| formula | system | functional | result |
|---|---|---|---|
| gas-phase reaction of Al(CH3)2Cl with CH3CH(CH3)OH to form Al(CH3CH(CH3)O)(CH3)Cl by proton transfer and CH4 elimination | - | ωB97X-D3(BJ) | distance between the newly bonded Al and O atoms in the first product 1.68 Å; BO_Mayer(Al–O) of the new bond in product 1 1.22; q_Al (Hirshfeld, product 1) 0.60 e; distance between the newly bonded H and C atoms in the second product 1.10 Å; Mayer bond order (MBO) of the newly formed H–C bond in the second product 1.00 |
| reactant complex of the gas-phase ligand exchange Co(acac)2 + AlH(CH3)2 → CoH(acac) + Al(acac)(CH3)2 | quartet; acac: acetylacetonate | ωB97X-D3(BJ) | Al-O bond distance (bond that forms during the reaction) 1.95 Å; Mayer bond order of the Al–O bond formed in the reaction 0.40 |